Simulation summary

When Al4N6ScY in No. 8 ((001) plane strained biaxially by +1.5%) is calculated with SCAN, the hole conductivity effective mass (directional harmonic mean) is 0.532 m_0.

When AgCs2F6Y in No. 225 (+4.5% biaxial strain parallel to (110), zero out-of-plane strain) is calculated with r²SCAN (remark: doubtful), the hole conductivity effective mass (directional harmonic mean) is 2.681 m_0.

When MoO12W3 in No. 75 is calculated with GGA-PBE (remark: doubtful), the hole conductivity effective mass (directional harmonic mean) is 2.541 m_0.

When Ga3InSe2Te2 in No. 156 is calculated with PBE+D3(BJ), the hole conductivity effective mass (directional harmonic mean) is 0.154 m_0, the GH is 16.52 GPa, the Young's modulus (Voigt–Reuss–Hill average) is 41.40 GPa, the elastic tensor component C11 is 72.98 GPa and the elastic tensor component C12 is 19.86 GPa.